DFT results

Cs3Rb2NpS6 (C2/m) was studied in r2SCAN+rVV10, where its minimum Np–S interatomic distance equals 2.51 angstrom, its minimum Rb–S interatomic distance equals 3.28 angstrom and its minimum Cs–S interatomic distance equals 3.37 angstrom.